First-principles data

Compound	Space group	Case	Theory	Remark	Isotropic hyperfine parameter a for ²⁷Al [MHz]	²⁷Al dipolar hyperfine coupling b (A∥ = a_iso + 2b) [MHz]
α-Al2O3	R-3c	C on O's site next to C on O's site, charge -1, spin 1/2, about C1 symmetry, nucleus: Al with 3 O at 1.79 to 1.84 Å and 2 C at 1.93 to 1.95 Å, 1.95 Å from the atom with the most spin	r2SCAN on HSE06 geometries	the isotropic part lacks core polarization	8.58	15.2
wurtzite AlN	P63mc	Ge on Al's site next to interstitial H, charge +1, spin 1/2, about Cs symmetry, nucleus: Al with 4 N at 1.87 to 1.92 Å, 4.04 Å from the atom with the most spin, mean of 2 alike	DD-PBE0 on HSE06 geometries	this charge is never the stable one; the isotropic part lacks core polarization	16.9	1.92